| crystal | case | theory | remark | reaction Gibbs energy ΔrG at 100 °C and 1 bar [kJ/mol] | reaction Gibbs energy ΔrG at 200 °C and 1 bar [kJ/mol] | reaction Gibbs energy ΔrG at 300 °C and 1 bar [kJ/mol] | reaction Gibbs energy ΔrG at 400 °C and 1 bar [kJ/mol] |
|---|---|---|---|---|---|---|---|
| gas-phase reaction SiCl3(CH2CH2CH3) + SiF(OSiH3)3 → SiFCl2(CH2CH2CH3) + SiCl(OSiH3)3 | second reactant: a molecular model of a fluoride; surface modeled: silica | ωB97M-V//ωB97X-D3(BJ) | not checked against measurements | -3.0 | -4.0 | -4.8 | -5.6 |
| the gas-phase protolysis WCl6 + HN(CH3)2 → W(N(CH3)2)Cl5 + HCl | - | ωB97M-V//ωB97X-D3(BJ) | this method missed its lab check on transition metals' reaction enthalpies | -40.5 | -39.6 | -38.9 | -38.3 |
| the gas-phase reaction WCl5 + Si(OCH3)(OSiH3)3 → W(CH3O)Cl4 + SiCl(OSiH3)3 | second reactant: a molecular model of a methoxy group; surface modeled: silica | ωB97M-V//ωB97X-D3(BJ) | not checked against measurements; strong spin-orbit coupling is left out | -33.5 | -34.5 | -35.5 | -36.5 |
| the gas-phase protolysis Pt(CH3)3Cp + HCOOH → Pt(HCOO)(CH3)2Cp + CH4 | - | ωB97M-V//ωB97X-D3(BJ) | this method missed its lab check on transition metals' reaction enthalpies | -10.3 | -5.7 | -1.1 | 3.5 |
| gas-phase reaction Ru(C6H6) + C6H5OH → RuH(OC6H5)(C6H6) | second reactant: a molecular model of a phenolic hydroxyl; surface modeled: an oxidised carbon mask, or a resist | ωB97M-V//ωB97X-D3(BJ) (ωB97X-V for some structures) | not checked against measurements; the new group bends back onto the metal, which a surface may not allow | -109.1 | -89.8 | -70.6 | -51.4 |
| gas-phase ligand exchange Pt(MeCp)(CH3)3 + AlI3 → Pt(MeCp)(CH3)2I + Al(CH3)I2 | - | ωB97M-V//ωB97X-D3(BJ) | not checked against measurements | 4.2 | 1.9 | -0.6 | -3.2 |